DFT results

a-SiO2 with an OH site density of 4.1 sites/nm², benzaldehyde adsorbed, supercell area of 1.45 nm²
functional: ωB97M-V//r2SCAN+rVV10
remark: not checked against measurements; one patch of a glass that a learned potential made; the slab has a lower form
molecular E_ads, negative for exothermic adsorption: -1.31 eV

(310) twin boundary in monoclinic HfO2
functional: PBEsol
remark: from thin grains and few k-points, so it can be tenths of an eV off; the two grains' band edges are offset, which narrows the gap; a lower structure may exist
energy of the highest occupied state relative to the bulk valence-band top: 0.55 eV
lowest unoccupied level relative to the bulk CBM: 0.10 eV

product complex of the vapor-phase ligand redistribution RuCl2(CO)3 + Si2H6 → RuHCl(CO)3 + SiH3SiH2Cl, singlet state
functional: ωB97X-D3(BJ)
separation of the silicon and chlorine atoms between which the reaction forms a bond: 2.14 Å
Mayer bond index of the Si-Cl bond that the reaction creates: 0.87

the reaction Ru(OH)* → RuO* + H* on Ru(10-15)
functional: optB88-vdW//rev-vdW-DF2
remark: this method puts whole depositions too far uphill
reaction energy at infinite separation of the adsorbed species: -0.43 eV

bare Mo(110), reaction [C5H14NSi]* + Ru(EtCp)2 → EtCp* + [C5H14NSi]Ru(EtCp)* (Ru(EtCp)2 = bis(ethylcyclopentadienyl)ruthenium) at a full inhibitor layer of (dimethylamino)trimethylsilane (bound by SiMe3(NMe2) → SiC5H14N* + ½ H2; 2.0 per nm²), 1.54 nm² cell, gas at 10 Pa
functional: transition-state theory on optB88-vdW//r2SCAN+rVV10
remark: not checked against measurements; from a constrained structure, not a true saddle; the final products' energy is unknown; with estimated vibrations
log₁₀ of the net reaction rate per surface site (s⁻¹) at 150 °C, side reactions ignored: -43.0
log₁₀ of the net reaction rate per surface site (s⁻¹) at 250 °C, side reactions ignored: -35.1
log₁₀ of the net reaction rate per surface site (s⁻¹) at 350 °C, side reactions ignored: -29.7

one Al atom on free-standing monolayer h-BN with a single N vacancy
functional: rev-vdW-DF2 on r2SCAN+rVV10 geometries
remark: the same calculation in r2SCAN+rVV10 missed its lab check
E_bind at the most favourable binding site, free-atom reference, positive when bound: 2.28 eV
transition-state energy for penetration relative to the free atom: 0.36 eV
energy of the lowest-energy site referenced to the adatom on the pristine sheet: -1.96 eV
energy of the penetration transition state referenced to the adatom on the pristine sheet: 0.68 eV

the gas-phase silylation TiF4 + SiH4 → Ti(SiH3)F3 + HF
functional: PBE0-D3(BJ)//ωB97X-D3(BJ)
remark: not checked against measurements
enthalpy change from reactants to products at 298 K: 182.9 kJ mol⁻¹

zinc-blende gallium monophosphide, vacancy on the Ga sublattice (VGa), lowest formation energy configuration for each q
functional: HSE06
remark: not checked against measurements
change in charged-state formation energy at EF = VBM, q = -1, hydrostatic ΔV/V = -1.5%: -80 meV
change in charged-state formation energy at EF = VBM, q = -1, hydrostatic ΔV/V = +1.5%: 55 meV
formation energy relative to the unstrained crystal at +2% biaxial strain in the (001) plane, most stable orientation, defect charge -1, Fermi energy at the valence band edge: -141 meV
strain-induced shift in formation energy for the lowest-energy defect orientation, uniaxial stress along [110], -1% strain, q = -1, EF = E_VBM: -102 meV
strain-induced shift in formation energy for the lowest-energy defect orientation, uniaxial stress along [110], +1% strain, q = -1, EF = E_VBM: -53 meV

MoBr4/Si2Cl6/H2 thermal ALD of MoSi2 (dosed in that order) on Si-terminated t-MoSi2(112) (t = tetragonal), doses: 10 Pa for 2 s then 100 Pa for 10 s then 100 Pa for 10 s, with 5 s purges
functional: a mean-field microkinetic model on r2SCAN+rVV10//rev-vdW-DF2 (worse than guessing on published processes)
remark: this model missed its lab check; growth from the precursor alone may be false; no growth of MoSi2; that may be false, as this functional puts deposition too far uphill; not yet steady
net growth per cycle (GPC) of Mo at 300 °C: 0.013 atoms/nm²
net growth per cycle (GPC) of Si at 300 °C: 0.0072 atoms/nm²

chlorine at the Σ3 (111) coherent twin boundary with a [1-10] tilt axis in fcc iridium, replacing Ir, 3.12 solute atoms per nm²
functional: PBEsol + Landauer transport
remark: the same calculation in r2SCAN missed its lab check on pure metals' clean boundaries; may not be converged
additional specific resistance due to the solute: 0.251 fΩ m²
specific resistance: 0.348 fΩ m²
average reflection probability R: 39.9 %
Landauer conductance divided by cross-sectional area: 1.148 ×10¹⁵ S/m²

the reaction CuO(hfac)* → CuO* + hfac* on Cu(111), hfac: hexafluoroacetylacetonate
functional: rev-vdW-DF2
remark: this method missed its lab check
activation barrier relative to the adsorbed reactant: 0.94 eV

dissociative ionization of gas-phase GeHI2 by electron impact to give GeI2⁺ + H + 2e⁻
functional: B2GP-PLYP-D3(BJ)//ωB97X-D3(BJ)
remark: not checked against measurements
thermochemical onset at 0 K: 10.29 eV

reaction TaCl5(CO)(g) + e⁻ → TaCl5(g) + CO⁺(g) + 2e⁻
functional: r2SCAN-D4//ωB97X-D3(BJ)
remark: not checked against measurements
thermochemical onset at 0 K: 14.29 eV

amorphous-phase Ga2O3, Ga atom (bonded to 5 O at 1.89 to 1.99 Å), quenched, defect-free, sample ID 2
functional: LAK on r2SCAN geometries
remark: such values missed their lab check; a learned potential made the glass
⁷¹Ga QCC (C_Q): 13.9 MHz

the third intermediate in the aqueous cleavage of the Ge-O bond of Ge(OH)3-OGeH3 (a cluster model of GeO2) by H2O2 (keeping its O-O bond), 3 further explicit waters, etchant at 1 mol/L, associative path; at this point: adduct
functional: ωB97M-V/SMD//B3LYP-D4
Ge-O Wiberg bond order (bond to the leaving group): 0.42
intrinsic atomic orbital (IAO) charge on the Ge center: 1.72 e
leaving-oxygen IAO charge: -0.78 e

amorphous InGaZnO4, O atom (bonded to 1 In and 2 Ga at 1.81 to 2.15 Å), defect-free, quenched sample 4
functional: LAK on r2SCAN geometries
remark: such values missed their lab check; a learned potential made the glass
C_Q (e²qQ/h) of ¹⁷O: 4.96 MHz